Calculations on MnPtNi6 in P4/mmm, No. 123 with DFT (PBEsol) (remark: doubtful) yield a magnetization M of 0.82 μB per atom.

With PBE+D3(BJ), we obtain for BiSb3Se3Te3 in R3m, No. 160 ((001) biaxial strain, ε = +2.4%) an ε_zz (z normal to the (001) plane) of -2.678 %.

Calculations on NiZnTi2O6 in R3 (-1% uniaxial strain along [1-100]) with DFT (PBEsol) (remark: doubtful) yield a conduction-band effective mass of 2.66 m₀.

With DFT (PBEsol), we obtain for PbSn3O8 in Cmmm, No. 65 a formation energy of -1.52 eV per atom.

With PBE+D3(BJ), we obtain for BiSe3 in R3m, No. 160 a theoretical band-gap energy of 0.00 eV.

With DFT (PBE), we obtain for L11 CoPt a magnetization M of 1.07 μB per atom. Measurements on CoPt (CuAu type, P4/mmm) find a saturation moment per atom of 1 μB (0 K, ordered state).

With DFT (PBE), we obtain for IrTe2 in P-3m1 (remark: doubtful: it includes the strain energy of another functional's geometry) a formation energy of -0.17 eV per atom.

With PBE+D3(BJ), we obtain for InGa3Se4 in P3m1 (on the lattice of InGa3S4) (remark: doubtful) a conduction-band effective mass of 0.43 m₀.

With DFT (PBE), we obtain for IrPtNi2Si4 in Pm, No. 6 ((100) biaxial strain, ε = -2%) a longest Ir–neighbour distance in the first coordination sphere of 2.819 Å and an ε_zz (z normal to the (100) plane) of 1.992 %.

Calculations on Hf4C3N in Pm-3m with DFT (PBEsol) yield a bulk modulus of 266 GPa.

Calculations on PbSiGe2 in P3m1, No. 156 (-2.25% uniaxial strain parallel to [0001]) with r2SCAN meta-GGA yield a near-Fermi-level density of states (DOS, window half-width ≈ 0.2 eV) of 0.086 states/eV per atom, a strain-induced change in total energy of 4.951 meV per atom and a σ (uniaxial, tension positive) of -2.710 GPa.

Calculations on Hf3Cr2InGa5 in Pmmn, No. 59 with DFT (PBE) yield a cell volume per atom of 17.0 A^3/atom.